DFT results

Calculations on ZrGa2-type TiAl₂ with optB88-vdW yield a N(E) within ~0.4 eV of E_F of 0.475 states/eV per atom.